PET-MAD-S 1.6 (machine-learned potential) predicts that GaAl3PSb3 in R3m, No. 160 has a lowest Γ-point phonon frequency excluding acoustic modes (imaginary reported as negative) of 43.46 cm⁻¹.
MACE-MPA-0 (machine-learned potential) predicts that Sr2LaRuO6 in R-3, No. 148 (remark: not the ground state) has a V/N of 15.1 Å3/atom.